Computed values

| Crystal | Space group | System | Theory | Remark | Result |
|---|---|---|---|---|---|
| gas-phase reaction [Y(SiH3)3]2 → 2 Y(SiH3)3 | - | - | a collision-limit estimate on PBE0-D3(BJ) | not checked against measurements | log10 of the upper-bound first-order rate constant (s⁻¹) in the high-pressure limit at 200 °C -17.6; log10 of the upper-bound first-order rate constant (s⁻¹) in the high-pressure limit at 300 °C -10.6; log10 of the upper-bound first-order rate constant (s⁻¹) in the high-pressure limit at 400 °C -5.7 |
| vapor-phase ligand metathesis of Al(CH₃)₃ with AlH₃ giving AlH(CH₃)₂ and AlH₂(CH₃) | - | - | collision theory for hard spheres 5 Å across | not checked against measurements; no saddle was found, and the real rate may be far lower; the pair may be trapped as a complex | upper limit to log₁₀ k at 100 °C (high-pressure limit, k in cm³ molecule⁻¹ s⁻¹) -9.3; upper limit to log₁₀ k at 200 °C (high-pressure limit, k in cm³ molecule⁻¹ s⁻¹) -9.3; upper limit to log₁₀ k at 300 °C (high-pressure limit, k in cm³ molecule⁻¹ s⁻¹) -9.2; upper limit to log₁₀ k at 400 °C (high-pressure limit, k in cm³ molecule⁻¹ s⁻¹) -9.2 |
| NV | P6̄m2, no. 187 | Co dissolved, Δμi ≤ 0 and vacancy E_f ≥ 0 as the only bounds on the rich limits, no limits from other compounds | RPBE on r²SCAN geometries | the same calculation in r2SCAN missed its lab check | activation energy for V-vacancy-mediated diffusion at equilibrium under V-rich conditions, referenced to the most stable site 5.89 eV; equilibrium activation energy Q for diffusion via V vacancies in the N-rich limit, measured from its lowest-energy site 3.94 eV |
| amorphous InGaZnO4 | - | Ga atom (bonded to 4 O; 3.65 Å from the defect) at an O vacancy holding one H (charge -1; as H on metal; the missing O was bonded to 2 In and 1 Ga; nearest metals In at 1.9 Å, In at 2.5 Å, Ga at 3.1 Å, Ga at 3.7 Å and Ga at 3.8 Å) | r2SCAN | not checked against measurements; a learned potential made the glass; it may ionize in a larger cell; metals trap two of the electrons, and in HSE06 such forms are almost never as stable as charge +1; without the cell's charged background, about 0.2 eV higher per unit of positive charge; with the core hole its sign may differ | initial-state Ga 1s core-level shift (CLS) from the mean Ga binding energy in the defect-free film -0.43 eV; change in the atom's initial-state Ga 1s binding energy on introducing the defect 0.04 eV |
| H⁻ formation from gaseous InH₃(PH₃) by electron-induced ion-pair dissociation, leaving InH₂(PH₃)⁺ | - | - | ωB97M-V//ωB97X-D3(BJ) | not checked against measurements | thermochemical threshold Eth(0 K) 8.18 eV |
| clean (001) surface of C54-TiSi₂ | - | reaction AcOH → OAc* + H* (by O-H scission, with further changes of bonds; AcOH = acetic acid), slab cell with a surface area of 1.57 nm² | rev-vdW-DF2//r²SCAN+rVV10 | r2SCAN+rVV10 missed its lab check on barriers; its electronic state is in doubt; other bonds change too; the slab has a lower form | saddle-point energy relative to the isolated reactants -1.25 eV |
| a vacancy of Ti in amorphous TiB2 | - | mean over sites | PBEsol on r²SCAN geometries | not checked against measurements; a learned potential made the glass; sites were chosen for an easy hop of the host's atom | Ti vacancy formation energy, bulk titanium reference 3.67 eV |
| gas-phase reaction InHEt2 → InEt2 + H | - | - | PBE0-D3(BJ) | - | interatomic distance from indium to the hydrogen atom of the leaving ligand in the reactant 1.742 Å; total Wiberg-Mayer bond order to the leaving ligand 0.91; inverse compliance constant of the breaking bond 174 N/m; sum of Bader atomic charges over the leaving ligand in the reactant -0.39 e; electronic dissociation energy to unrelaxed fragments 296 kJ/mol |
| GaAl7N8 | Cm | Ti on Ga's site, an ordered alloy | HSE06 | this method missed its lab check on levels | emission linewidth at 300 K for hole capture by the 0 charge state 0.66 eV |
| gas-phase reaction SiH₃Br⁻ → SiH₂Br + H⁻ | - | - | ωB97M-V//ωB97X-D3(BJ) | not checked against measurements; the ion is at best metastable | dissociation energy at 0 K 3.08 eV |
| a-InZnO (In:Zn = 1:2) | - | In atom (bonded to 6 O; 3.59 Å from the defect) at an O vacancy holding two H (charge +2; as one H on metal and a hydroxyl; the missing O was bonded to 2 In and 2 Zn; nearest metals Zn at 2.0 Å, In at 2.1 Å, In at 2.6 Å, Zn at 3.0 Å and Zn at 3.0 Å) | r2SCAN | not checked against measurements; a learned potential made the glass; without the cell's charged background, about 0.2 eV higher per unit of positive charge; with the core hole its sign may differ | initial-state In 1s core-level shift (CLS) from the mean In binding energy in the defect-free film 0.23 eV; change in the atom's initial-state In 1s binding energy on introducing the defect 0.10 eV |
| W | Im3̄m, no. 229 | Ge on a lattice site (Ge(W)) | r²SCAN + defect scattering theory | spin-orbit coupling would change it | dρ_0/dc (c → 0) 9.36 μΩ cm per at.% |